DFT results

Calculations on the CdSn₃Se₄(110) surface (P4/mmm) (film 8.8 angstroms in thickness) with BLYP (remark: doubtful: it includes the strain energy of another functional's geometry) yield a specific surface energy of 0.1 J/m2.
With r2SCAN+rVV10, we obtain for Fe substituting for W in hP12-WB2 (P63/mmc) (1 in 16) a DOS near EF (about ±0.4 eV) of 0.260 states/eV per atom, a near-EF spin polarization of -4.01 %, a net μ_spin per cell of 2.417 Bohr magnetons and a highest spin magnetic moment among all atomic sites of 2.480 Bohr magnetons.
Calculations on PdV₂S₂Se₄ (C2/m) with optPBE-vdW yield a DOS near EF (about ±0.2 eV) of 0.283 states/eV per atom.
With HSEsol, we obtain for the SiSn(010) surface (Pnnm) (d_slab = 12.7 Å, hydrogen termination) a conduction band minimum below the vacuum level of 3.4 eV.